{"compound": "H–Ge(100)(2×1) with one Ge–H bond per dimer atom", "system": "gain peak (mostly the rock of CH3 bonded to N; the 2nd highest in wavenumber of 3 such) in the infrared difference spectrum (after less before, reacting groups only, field normal to the surface, 20 cm-1 line width) of the step Ge-H* + Hf(NMe2)4 → Ge-Hf(NMe2)3* + HNMe2, simulation cell of 1.3 nm²", "method": "r2SCAN+rVV10", "remark": "the product may have lower forms", "harmonic vibrational frequency [1/cm]": 1150}
{"compound": "amorphous SiO2 with a surface OH density of 4.1 nm⁻²", "system": "band of the antisymmetric deformation of CH3 bonded to Si (4 modes per cell) at the reacting site after the step O-H* + SiMe3(NMe2) → O-SiMe2(NMe2)* + CH4, simulation cell of 1.5 nm²", "method": "rev-vdW-DF2", "remark": "such values missed their lab check in r2SCAN+rVV10; one small patch, and a learned potential made the glass; the product may have lower forms", "intensity-weighted mean harmonic frequency [1/cm]": 1402}
{"compound": "β-Si3N4(0001) with 6.0 NH2 and 6.0 NH per nm²", "system": "band of the antisymmetric N-H stretch of hydrogen-bonded NH2 bonded to Hf and Si (one mode per cell) at the reacting site before the step N-HfCl3* + NH3 → N-HfCl2(NH2)* + HCl (earlier: HfCl4 binds at N-H and loses Cl as HCl), 1.5 nm² cell", "method": "rev-vdW-DF2", "remark": "such values missed their lab check in r2SCAN+rVV10", "harmonic vibrational frequency [1/cm]": 3352}
{"compound": "hydroxylated bixbyite-type In2O3(111) (3.4 bridging OH nm⁻²)", "system": "band of the skeletal bend at OH bonded to three In (mixed with the skeletal bend at In bonded to six O; one mode per cell) at the reacting site after the step O-H* + HfCl4 → O-HfCl3* + HCl, simulation cell of 1.8 nm²", "method": "PBEsol", "remark": "such values missed their lab check in r2SCAN+rVV10; the product may have lower forms; less sure, as it couples to atoms that were held", "harmonic vibrational frequency [1/cm]": 395}
{"compound": "MgO", "space_group": "Fm-3m", "system": "B on Mg's site next to interstitial H, charge 0, C3v symmetry, local vibrational mode: the 2nd highest of 4, a bend or wag of H across its bond to B, 2-fold degenerate", "method": "RPBE at r2SCAN's lattice", "harmonic frequency [1/cm]": 1180}
{"compound": "corundum (Al2O3)", "system": "Ga–C defect pair (Ga_Al–C_O), charge +2, C1 symmetry, local vibrational mode: the only one", "method": "PBEsol at r2SCAN's lattice", "remark": "its lab check passed, but had no case like this", "harmonic frequency [1/cm]": 929}
{"compound": "clean monoclinic HfO2(-111) surface", "system": "band of the C-H stretch of CH3 bonded to N (the highest in wavenumber of 3 such; one mode per cell) at the reacting site after the step SiMe3(NMe2) → SiMe3* + NMe2*, simulation cell of 1.3 nm²", "method": "PBEsol", "remark": "such values missed their lab check in r2SCAN+rVV10; the product may have lower forms", "harmonic vibrational frequency [1/cm]": 3068}
{"compound": "clean Si(001)-2×1", "system": "band of the rock of CH3 bonded to Si (mixed with the wag of SiH2 bonded to C and Ge; the lower in wavenumber of 2 such; one mode per cell) at the reacting site after the step SiH3CH3(g) → SiH2CH3* + H* (at neighbouring atoms of two dimers in one row (bare Si and bare Ge)), 2.4 nm² cell", "method": "PBEsol", "remark": "the product may have lower forms", "harmonic vibrational frequency [1/cm]": 811}
{"compound": "4H-SiC", "system": "N–N defect pair (N_i–N_i), 4H polytype, charge 0, C1 symmetry, local vibrational mode: the 3rd highest of 5 found about its light atoms", "method": "PBEsol at r2SCAN's lattice", "harmonic frequency [1/cm]": 1063}
{"compound": "2H-WS2", "space_group": "P63/mmc", "system": "C on S's site next to interstitial H, 2H polytype, at the measured lattice, charge -1, C3v symmetry, local vibrational mode: the 3rd highest of 4", "method": "r2SCAN", "harmonic frequency [1/cm]": 656, "harmonic wavenumber with deuterium substituted for the hydrogen atom of the defect [1/cm]": 631, "harmonic vibrational wavenumber after ¹²C → ¹³C isotopic substitution of the defect's C [1/cm]": 633}
{"compound": "monoclinic ZrO2", "system": "N–Ge defect pair (N_O–Ge_Zr), charge +3, at a 3-fold site of O, C1 symmetry, local vibrational mode: the only one", "method": "HSE06 at r2SCAN's lattice", "remark": "its lab check passed, but had no case like this", "harmonic frequency [1/cm]": 1059}
{"compound": "gaseous SnBr3⁻", "system": "singlet, anion of: tin tribromide", "method": "ωB97X-D3(BJ)", "harmonic normal-mode frequency no. 1 of 6 counted from the lowest [1/cm]": 63, "harmonic normal-mode frequency no. 2 of 6 counted from the lowest [1/cm]": 64, "harmonic normal-mode frequency no. 3 of 6 counted from the lowest [1/cm]": 84, "harmonic normal-mode frequency no. 4 of 6 counted from the lowest [1/cm]": 205, "harmonic normal-mode frequency no. 5 of 6 counted from the lowest [1/cm]": 205, "harmonic normal-mode frequency no. 6 of 6 counted from the lowest [1/cm]": 224}
{"compound": "Si2N2O", "space_group": "Cmc21", "system": "C on N's site next to C on N's site, charge +2, C1 symmetry, local vibrational mode: the highest of 2, shared by the defect's C and C", "method": "HSE06 at r2SCAN's lattice", "remark": "its lab check passed, but had no case like this; the structure may be metastable in r2SCAN; may lie within the host's longitudinal optical band", "harmonic frequency [1/cm]": 1330}
{"compound": "gaseous CrI2⁻", "system": "sextet, anion of: chromium diiodide", "method": "ωB97X-D3(BJ)", "harmonic normal-mode frequency no. 1 of 4 counted from the lowest [1/cm]": 55, "harmonic normal-mode frequency no. 2 of 4 counted from the lowest [1/cm]": 58, "harmonic normal-mode frequency no. 3 of 4 counted from the lowest [1/cm]": 122, "harmonic normal-mode frequency no. 4 of 4 counted from the lowest [1/cm]": 282}
{"compound": "GaN", "system": "Li at the Ga position (Li_Ga), charge 0, Cs but nearly C3v symmetry, local vibrational mode: the 2nd highest of 5, mainly a stretch of N-Li, in a phonon gap", "method": "r2SCAN", "remark": "its lab check passed, but had no case like this", "harmonic frequency [1/cm]": 448, "harmonic frequency with ⁶Li replacing ⁷Li at the defect's Li site [1/cm]": 456, "harmonic LVM frequency for ¹⁵N instead of ¹⁴N at one nitrogen located 2.10 Å from the defect lithium [1/cm]": 440}
{"compound": "gaseous HSO2", "system": "name: hydridodioxosulfur", "method": "ωB97X-D3(BJ)", "harmonic normal-mode frequency no. 1 of 6 counted from the lowest [1/cm]": 476, "harmonic normal-mode frequency no. 2 of 6 counted from the lowest [1/cm]": 840, "harmonic normal-mode frequency no. 3 of 6 counted from the lowest [1/cm]": 1020, "harmonic normal-mode frequency no. 4 of 6 counted from the lowest [1/cm]": 1136, "harmonic normal-mode frequency no. 5 of 6 counted from the lowest [1/cm]": 1351, "harmonic normal-mode frequency no. 6 of 6 counted from the lowest [1/cm]": 2400}
{"compound": "HfSiO4", "space_group": "I41/amd", "system": "P on Si's site next to interstitial H, charge 0, Cs symmetry, local vibrational mode: the 3rd highest of 6, a bend or wag of H across its bond to P", "method": "RPBE at r2SCAN's lattice", "remark": "may lie within the host's longitudinal optical band", "harmonic frequency [1/cm]": 1083}
{"compound": "gaseous GeClBr", "system": "name: bromochlorogermylene", "method": "ωB97X-D3(BJ)", "harmonic normal-mode frequency no. 1 of 3 counted from the lowest [1/cm]": 137, "harmonic normal-mode frequency no. 2 of 3 counted from the lowest [1/cm]": 304, "harmonic normal-mode frequency no. 3 of 3 counted from the lowest [1/cm]": 412}
{"compound": "HBr(aq)", "system": "singlet", "method": "B3LYP-D4/C-PCM with no outer waters", "harmonic wavenumber [cm-1]": 2565}
{"compound": "GaP", "system": "native P interstitial (P_i), charge +1, Cs symmetry, local vibrational mode: the 3rd highest of 6 found about its light atoms", "method": "RPBE at r2SCAN's lattice", "remark": "further local modes may be missing", "harmonic vibrational frequency (64-site supercell, single k-point) [1/cm]": 429}
{"compound": "Cu2O", "space_group": "Pn-3m", "system": "N at the O position (N_O), charge -1, Td symmetry, local vibrational mode: the only one, 3-fold degenerate", "method": "RPBE at r2SCAN's lattice", "remark": "its lab check passed, but had no case like this", "harmonic frequency [1/cm]": 706}